Computed values

When loss of one H atom from adsorbed CH2CCHCC to the surface, forming CHCCHCC* and H*, on Al-terminated NiAl(100) is calculated with optB88-vdW//rev-vdW-DF2 (remark: the same calculation in rev-vdW-DF2 missed its lab check), the forward activation barrier from the adsorbed reactant is 0.80 eV.
We ran optB88-vdW//rev-vdW-DF2 on the reaction dmap* → CH3N(CH3)CH2C(CH3)O* + H* on Al-terminated Ni2Al3(10-11) (dmap: 1-dimethylamino-2-propoxide) (remark: the same calculation in rev-vdW-DF2 missed its lab check; the barrier may be too low, as DFT didn't follow the whole path) and found that its forward activation barrier from the adsorbed reactant is 1.59 eV.
When the reaction ZrCpCl* → Zr(Cp)* + Cl* on Si-terminated ZrSi2(021) (axes c < a < b) is calculated with RPBE//rev-vdW-DF2, the forward activation barrier from the adsorbed reactant is 0.46 eV.
We ran optB88-vdW//rev-vdW-DF2 on the reaction Al(C2H5)2(Cp)* → Al(C2H5)2* + (Cp)* on Al/Cu-terminated θ-CuAl2(101) (remark: the same calculation in rev-vdW-DF2 missed its lab check) and found that its forward activation barrier from the adsorbed reactant is 0.36 eV and its transition-state energy referenced to the vapor-phase reactant is -1.08 eV.
When the reaction Mo(CH2CHCH2)Cp(CO)2* → Mo(cyclo[CCHCHCHCH])(CH2CHCH2)(CO)2* + H* on Mo(321) precovered with 6.6 CO per nm² (surface cell area 1.67 nm²) is calculated with rev-vdW-DF2 (remark: this method missed its lab check on clean surfaces' barriers; an adsorbate's ring lies on the surface, and has nearly left its metal; the barrier may be far too high, as the path may not begin at the reactant's lowest pose; the barrier may be too low, as DFT didn't follow the whole path), the forward activation barrier from the adsorbed reactant is 1.58 eV.
We ran RPBE//rev-vdW-DF2 on the reaction Ru(tmm)(CO)3* → Ru(CH2C(CH)CH2)(CO)3* + H* on Al/Ru-terminated RuAl(110) (tmm: trimethylenemethane) (remark: a pose with a barely broken bond is lower) and found that its forward activation barrier from the adsorbed reactant is 0.43 eV.
We ran rev-vdW-DF2 on the reaction Ru(Me-amd)2(CO)2* → Ru(CH3NC(CH3)NCH2)(Me-amd)(CO)2* + H* on Ru(0001) (Me-amd: N,N'-dimethylacetamidinate) (remark: this method missed its lab check) and found that its forward activation barrier from the adsorbed reactant is 0.41 eV and its transition-state energy referenced to the vapor-phase reactant is -4.31 eV.
When the decomposition of surface-bound CCO to surface-bound C2 and O on Rh(111) with 3.0 coadsorbed CHC per nm² (surface cell area 1.01 nm²) is calculated with rev-vdW-DF2 (remark: this method missed its lab check on clean surfaces' barriers), the forward activation barrier from the adsorbed reactant is 2.76 eV, the reverse barrier referenced to the products adsorbed separately is 1.53 eV and the coverage-induced shift of the transition-state energy from its clean-surface value, both relative to the gas phase is 0.25 eV.